{"compound": "Ti", "space_group": "P63/mmc", "system": "free-standing (10-11) slab, 1.78 nm thick,, 16 atomic layers, both faces Ti-terminated and cut 0.37 Å above the next layer, 300 K, current along [1-210]", "method": "PBEsol on rescaled r²SCAN geometries", "remark": "not checked against measurements; functionals differ widely on its moments", "ballistic conductance per width (Fermi level shifted by -0.2 eV) [G₀/nm]": 12.8, "ballistic conductance per width (Fermi level shifted by -0.1 eV) [G₀/nm]": 12.1, "ballistic conductance per width (Fermi level shifted by +0.1 eV) [G₀/nm]": 13.8, "ballistic conductance per width (Fermi level shifted by +0.2 eV) [G₀/nm]": 15.8}
{"compound": "Pt2Si", "space_group": "I4/mmm", "system": "free-standing (112) slab, 1.83 nm thick,, 9 atomic layers, 300 K, current along [1-10]", "method": "r2SCAN meta-GGA", "remark": "not checked against measurements", "ballistic conductance per width (Fermi level shifted by -0.2 eV) [G₀/nm]": 7.87, "ballistic conductance per width (Fermi level shifted by -0.1 eV) [G₀/nm]": 7.91, "ballistic conductance per width (Fermi level shifted by +0.1 eV) [G₀/nm]": 8.87, "ballistic conductance per width (Fermi level shifted by +0.2 eV) [G₀/nm]": 9.25}
{"compound": "PtAl2", "space_group": "Fm-3m", "system": "free-standing (100) slab, 0.49 nm thick,, 3 atomic layers, both faces Al-terminated, 300 K, current along [011]", "method": "RPBE on rescaled r²SCAN geometries", "remark": "not checked against measurements", "ballistic conductance per width [G₀/nm]": 4.89, "ballistic conductance per cross-sectional area [×10¹⁵ S/m²]": 0.760, "ratio to the bulk's ballistic conductance per area": 0.878, "ratio to the bulk's conductivity (at the same constant relaxation time)": 0.824}
{"compound": "AuAl2", "space_group": "Fm-3m", "system": "free-standing (111) slab, 1.73 nm thick,, 15 atomic layers, both faces Al-terminated and cut 0.87 Å above the next Au layer, 300 K, current along [10-1]", "method": "PBEsol + non-self-consistent spin-orbit coupling on rescaled r²SCAN geometries", "remark": "not checked against measurements", "ballistic conductance per width [G₀/nm]": 11.6, "ballistic conductance per cross-sectional area [×10¹⁵ S/m²]": 0.519, "ratio to the bulk's ballistic conductance per area": 0.780, "ratio to the bulk's conductivity (at the same constant relaxation time)": 0.622}
{"compound": "TaN", "space_group": "P-6m2", "system": "free-standing (0001) slab, 0.72 nm thick,, 5 atomic layers, both faces Ta-terminated, with 6.7 F atoms/nm² adsorbed in an ordered layer on the top face, 300 K, current along [1-100]", "method": "r2SCAN meta-GGA", "remark": "not checked against measurements; magnetic here, unlike the bulk, perhaps spuriously; functionals differ widely on its moments; not relaxed again in its lowest spin state; another spin state competes", "ballistic conductance per width [G₀/nm]": 4.05, "ballistic conductance per cross-sectional area [×10¹⁵ S/m²]": 0.435, "ratio to the bulk's ballistic conductance per area": 12.2, "ratio to the bulk's conductivity (at the same constant relaxation time)": 11.7, "share of the ballistic conductance in the majority spin channel [%]": 27, "ratio to the clean film's ballistic conductance (along the same crystal direction)": 0.683}
{"compound": "Cu", "space_group": "Fm-3m", "system": "free-standing (111) slab, 1.24 nm thick,, 6 atomic layers, with 9 Cl atoms/nm² adsorbed in an ordered layer on the top face, 300 K, current along [10-1]", "method": "PBEsol on rescaled r²SCAN geometries", "remark": "not checked against measurements; the adsorbed atoms are so close that they probably repel and overlap", "ballistic conductance per width (Fermi level shifted by -0.2 eV) [G₀/nm]": 15.4, "ballistic conductance per width (Fermi level shifted by -0.1 eV) [G₀/nm]": 16.3, "ballistic conductance per width (Fermi level shifted by +0.1 eV) [G₀/nm]": 15.5, "ballistic conductance per width (Fermi level shifted by +0.2 eV) [G₀/nm]": 14.8}
{"compound": "Ta2Si", "space_group": "I4/mcm", "system": "free-standing (100) slab, 0.41 nm thick,, 4 atomic layers, both faces Si-terminated, 300 K, current along [010]", "method": "RPBE on rescaled r²SCAN geometries", "remark": "not checked against measurements", "ballistic conductance per width (Fermi level shifted by -0.2 eV) [G₀/nm]": 2.82, "ballistic conductance per width (Fermi level shifted by -0.1 eV) [G₀/nm]": 2.70, "ballistic conductance per width (Fermi level shifted by +0.1 eV) [G₀/nm]": 2.50, "ballistic conductance per width (Fermi level shifted by +0.2 eV) [G₀/nm]": 2.90}
{"compound": "RuAl", "space_group": "Pm-3m", "system": "free-standing (111) slab, 1.12 nm thick,, 13 atomic layers, both faces Al-terminated, with 6.5 F atoms/nm² adsorbed in an ordered layer on the top face, 300 K, current along [10-1]", "method": "PBEsol on rescaled r²SCAN geometries", "remark": "not checked against measurements", "ballistic conductance per width (Fermi level shifted by -0.2 eV) [G₀/nm]": 12.1, "ballistic conductance per width (Fermi level shifted by -0.1 eV) [G₀/nm]": 11.5, "ballistic conductance per width (Fermi level shifted by +0.1 eV) [G₀/nm]": 9.65, "ballistic conductance per width (Fermi level shifted by +0.2 eV) [G₀/nm]": 8.28}
{"compound": "Mo3Al", "space_group": "Pm-3n", "system": "free-standing (100) slab, 1.18 nm thick,, 9 atomic layers, both faces Al/Mo-terminated, 300 K, current along the less conductive in-plane <100> axis", "method": "PBEsol + non-self-consistent spin-orbit coupling on rescaled r²SCAN geometries", "remark": "not checked against measurements", "ballistic conductance per width (Fermi level shifted by -0.2 eV) [G₀/nm]": 8.47, "ballistic conductance per width (Fermi level shifted by -0.1 eV) [G₀/nm]": 8.60, "ballistic conductance per width (Fermi level shifted by +0.1 eV) [G₀/nm]": 8.19, "ballistic conductance per width (Fermi level shifted by +0.2 eV) [G₀/nm]": 8.68}
{"compound": "Ta2N", "space_group": "P-3m1", "system": "free-standing (0001) slab, 1.96 nm thick,, 12 atomic layers, both faces Ta-terminated and cut 1.26 Å above the next N layer, 300 K, current along [11-20]", "method": "PBEsol + non-self-consistent spin-orbit coupling on rescaled r²SCAN geometries", "remark": "not checked against measurements", "ballistic conductance per width (Fermi level shifted by -0.2 eV) [G₀/nm]": 15.8, "ballistic conductance per width (Fermi level shifted by -0.1 eV) [G₀/nm]": 15.2, "ballistic conductance per width (Fermi level shifted by +0.1 eV) [G₀/nm]": 14.3, "ballistic conductance per width (Fermi level shifted by +0.2 eV) [G₀/nm]": 14.6}
{"compound": "Al2Sc", "space_group": "Fd-3m", "system": "free-standing (111) slab, 0.65 nm thick,, 5 atomic layers, both faces Al-terminated and cut 1.64 Å above the next Sc layer, 300 K, current along [10-1]", "method": "RPBE on rescaled r²SCAN geometries", "remark": "not checked against measurements; very sensitive to the Fermi level", "ballistic conductance per width [G₀/nm]": 3.77, "ballistic conductance per cross-sectional area [×10¹⁵ S/m²]": 0.441, "ratio to the bulk's ballistic conductance per area": 0.828, "ratio to the bulk's conductivity (at the same constant relaxation time)": 0.705}
{"compound": "W", "space_group": "Im-3m", "system": "free-standing 1.12 nm thick (110) film, 5 atomic layers, with 7 H atoms/nm² adsorbed in an ordered layer on the top face, 300 K, current along [1-1-1]", "method": "PBEsol + non-self-consistent spin-orbit coupling on rescaled r²SCAN geometries", "remark": "not checked against measurements", "ballistic conductance per width [G₀/nm]": 14.0, "ballistic conductance per cross-sectional area [×10¹⁵ S/m²]": 0.970, "ratio to the bulk's ballistic conductance per area": 1.12, "ratio to the bulk's conductivity (at the same constant relaxation time)": 0.759, "ratio to the clean film's ballistic conductance (along the same crystal direction)": 0.865}
{"compound": "Ir", "space_group": "Fm-3m", "system": "free-standing (110) slab, 3.95 nm thick,, 29 atomic layers, 300 K, current along [001]", "method": "r2SCAN meta-GGA", "remark": "not checked against measurements; a lower magnetic state may have been missed", "ballistic conductance per width [G₀/nm]": 67.1, "ballistic conductance per cross-sectional area [×10¹⁵ S/m²]": 1.32, "ratio to the bulk's ballistic conductance per area": 0.651, "ratio to the bulk's conductivity (at the same constant relaxation time)": 0.429}
{"compound": "Pt2Al3", "space_group": "P-3m1", "system": "free-standing 1.17 nm thick (10-10) film, 10 atomic layers, both faces Al-terminated, 300 K, current along [1-210]", "method": "PBEsol + non-self-consistent spin-orbit coupling on rescaled r²SCAN geometries", "remark": "not checked against measurements", "ballistic conductance per width (Fermi level shifted by -0.2 eV) [G₀/nm]": 5.83, "ballistic conductance per width (Fermi level shifted by -0.1 eV) [G₀/nm]": 5.53, "ballistic conductance per width (Fermi level shifted by +0.1 eV) [G₀/nm]": 4.78, "ballistic conductance per width (Fermi level shifted by +0.2 eV) [G₀/nm]": 5.18}
{"compound": "Os", "space_group": "P63/mmc", "system": "free-standing (0001) slab, 1.08 nm thick,, 5 atomic layers, with 7.7 O atoms/nm² adsorbed in an ordered layer on the top face, 300 K, current along [11-20]", "method": "RPBE on rescaled r²SCAN geometries", "remark": "not checked against measurements", "ballistic conductance per width [G₀/nm]": 14.7, "ballistic conductance per cross-sectional area [×10¹⁵ S/m²]": 1.04, "ratio to the bulk's ballistic conductance per area": 0.892, "ratio to the bulk's conductivity (at the same constant relaxation time)": 0.618, "ratio to the clean film's ballistic conductance (along the same crystal direction)": 0.670}
{"compound": "TaP", "space_group": "I41md", "system": "free-standing 1.14 nm thick (001) film, 8 atomic layers, unlike faces with the top one Ta-terminated, with 9 F atoms/nm² adsorbed in an ordered layer on the top face, 300 K, current along the less conductive in-plane <100> axis", "method": "r2SCAN meta-GGA", "remark": "not checked against measurements", "ballistic conductance per width [G₀/nm]": 3.21, "ballistic conductance per cross-sectional area [×10¹⁵ S/m²]": 0.218, "ratio to the bulk's ballistic conductance per area": 4.27, "ratio to the bulk's conductivity (at the same constant relaxation time)": 2.66}